We ran PET-OMAD-S (machine-learned potential) on rhombohedral Ba2BiTaO6 (P = 4 GPa) and found that its atomic volume is 15 Å³ per atom.

We ran MACE-MPA-0 (machine-learned potential) on Sr2PtGe (R3m) and found that its elastic stiffness constant C44 is 6.12 GPa and its Voigt-Reuss-Hill Poisson ratio ν_VRH is 0.310.

When Nb3SnS5Se3 (P3m1) is calculated with DFT-LDA, the N(E) within ~0.4 eV of E_F is 0.516 states/eV per atom.

We ran PET-OMat-S (machine-learned potential) on Rb2K2HgP2 (R-3m) (remark: without LO-TO splitting) and found that its highest optical phonon frequency at Γ is 304 cm^-1.

We ran HSE06+D3(BJ) on C8H8I4 (P2_1/c) (+3% uniaxial strain parallel to [010]) and found that its calculated bandgap energy is 3.5 eV.

We ran GGA-PBEsol on TaCoCu2Al4 (P4/mmm) and found that its magnetization M is 0.0 Bohr magnetons per atom.

When La4Zr3ScBi2Sb2 (C2) is calculated with r2SCAN+D3(BJ)-ATM, the N(E) within ~0.4 eV of E_F is 1.222 states/eV per atom.

When V2CrC6 (P6/mmm) (on the lattice of V2CrB6) is calculated with r2SCAN meta-GGA, the magnetization M is 0.6 Bohr magnetons per atom.